[r2SCAN+rVV10] Cl2 adsorbed on bare Cu2O(111), coverage 0.81 per nm², reacted: split into 2 × Cl (on Cu), 1 Cl-Cl bond opened (remark: the gap nearly closes, so it's sensitive to the cell and method; distant slab atoms move, so it may depend on the cell's size; the surface is metastable, as it has a lower form): non-local van der Waals contribution to the adsorption energy = -0.21 eV